Simulation summary

- monoclinic ZrO2 [P21/c], Ga on Zr's site next to Nb on Zr's site, charge +1, spin 1/2, about C1 symmetry, nucleus: Ga with 6 O at 1.91 to 2.15 Å, part of the defect, 2.15 Å from the atom with the most spin: hybrid DFT (HSE06) (remark: a lower, rearranged state exists; the isotropic part lacks core polarization) smallest-magnitude principal value of the ⁶⁹Ga hyperfine tensor -42.0 MHz, ⁶⁹Ga A-tensor eigenvalue of intermediate magnitude -42.7 MHz, principal value of A(⁶⁹Ga) with the greatest magnitude -44.6 MHz
- hydroxylated monoclinic HfO2(-111) with terminal and bridging OH densities of 2.3 and 2.3 nm⁻² respectively, band of the O-H stretch of OH bonded to Hf (one mode per cell) at the reacting site before the step O-H* + MoOCl4 → O-MoOCl3* + HCl, cell covering 1.3 square nanometres: r²SCAN+rVV10 (remark: such values missed their lab check in r2SCAN+rVV10; other bonds also changed, which the equation doesn't show) harmonic frequency ω 3809 cm^-1, anharmonic frequency (Morse estimate) 3623 cm^-1, harmonic frequency of the deuterated isotopologue (D replacing H) 2772 cm^-1
- Au at the coincidence-type interphase boundary between (111)-oriented Cu and (0001)-oriented, Ta-terminated trigonal Ta2N, lowest-energy site, one solute atom per 0.72 nm², 13:9 surface unit cell match, twist angle 13.9°, Ta2N strain -1.2% and -1.2%: DFT (r2SCAN) (remark: an idealized interface, with no sites tried inside the Ta2N) closest Au-Cu separation at the solute atom 2.59 Å, Bader charge of solute Au -0.59 e, volume of the Voronoi polyhedron around the Au solute 12.7 Å^3
- amorphous In-Ga-Zn oxide (In:Ga:Zn = 1:3:2), O atom (of a hydroxyl; neighbours Ga at 1.87 Å (which has 4 O), In at 2.20 Å (5 O); H at 0.975 Å; 0.97 Å from the defect) at interstitial H (charge +1; as a hydroxyl; nearest metals Ga at 2.4 Å, In at 2.6 Å, Ga at 2.7 Å, Zn at 2.9 Å and Ga at 3.2 Å), 1 eV broadening, energy scale calibrated to ZnO's measured peak: r²SCAN with a full core hole (remark: such values missed their lab check; a learned potential made the glass) E_onset (O K-edge, σ = 0.25 Mb) 533.82 eV, centroid energy of the O K-edge absorption spectrum between 528 and 548 eV 539.49 eV, photon energy of the 1st of 3 absorption maxima at the oxygen K edge 537.0 eV, O K-edge NEXAFS peak energy (2nd peak out of 3) 539.7 eV, energy position of peak 3 of 3 in the O K-edge absorption spectrum 546.4 eV
- AlSc [Pm-3m], isolated 0.51 nm thick (100) slab, 3 atomic planes, both outermost planes Al, [011] transport at 300 K: DFT (r2SCAN) (remark: not checked against measurements; another spin state competes) width-normalized ballistic conductance 5.24 G₀/nm, ballistic electrical conductance divided by cross-section area 0.802 ×10¹⁵ S/m², ballistic conductance per unit area relative to bulk 2.07, bulk-normalized conductivity (CRTA, same τ as bulk) 2.27
- GaAs(110) with one OH on each surface Ga atom and one H on each surface As atom, Si atom (in Cl5Si2; bonded to 2 Cl and Si, and to O of the surface) of the adsorbed product of the step O-H* + Si2Cl6 → O-Si(SiCl3)Cl2* + HCl (SiCl3 = trichlorosilyl), adsorbed at an areal density of 0.74/nm²: PBEsol ΔSCF on r²SCAN+rVV10 geometries (remark: not checked against measurements; the surface is metastable, as it has a lower form; the product may have lower forms) Si 2p3/2 binding energy minus that of Si bonded to 3 Cl and Si in gaseous Si2Cl6 -1.93 eV
- O vacancy in the interfacial region of orthorhombic HfO2(100) on amorphous Al2O3, 1.3 Å into the amorphous Al2O3 from interface 1, at a site bonded to 3 Al, Fermi level at the VBM of orthorhombic HfO2, against O2 molecules: HISS (remark: one site in one model; includes a wider rearrangement of the stack; not converged with the cell's size; a lower structure may be missing; not checked against measurements) formation energy, charge state +2 -2.32 eV
- interstitial hydrogen near the interface of nitridated SiO2 on 4H-polytype SiC(11-20), 1.4 Å into the amorphous SiO2 from interface 1, bonded to 1 N at charge +1, bonded to 1 Si at charge -1, Fermi level at the VBM of 4H-SiC, against H2 molecules: DFT (r2SCAN) (remark: one site in one model; its depth differs with its charge; not checked against measurements) formation energy, charge state +1 -1.00 eV
- reaction Zr(N(CH3)2)3(Cp)* → Zr(N(CH3)2)3* + (Cp)* on Si-terminated ZrSi2(021) (axes c < a < b): optB88-vdW//rev-vdW-DF2 (remark: this method puts whole depositions too far uphill) reaction energy at infinite separation of the adsorbed species -0.48 eV
- pristine Mo(110) slab, band of the antisymmetric C-H stretch of CH3 bonded to Si (2 modes per cell) at the reacting site before the step F* + SiMe3* → SiMe3F (earlier: SiMe3F dissociates at its bond to F), cell covering 1.1 square nanometres: DFT-PBEsol (remark: such values missed their lab check in r2SCAN+rVV10) harmonic vibrational frequency (intensity-weighted average) 3030 cm^-1
- gaseous [ZnBr2]2, name: zinc dibromide dimer: G0W0@ωB97X-D3(BJ)//ωB97X-D3(BJ) (remark: not checked against measurements) binding energy of occupied level 14, counted from the highest, with levels of like energy grouped 25.2 eV
- N vacancy near the interface of SiO2 on Si3N4, 0.7 angstroms inside the Si3N4 (amorphous) from interface 1: HISS (remark: one site in one model; a metastable level in HSE06; the defect moves or rebonds away from this site; the same calculation in HSE06 missed its lab check) (+1/0) charge transition level above the a-Si3N4 VBM 4.15 eV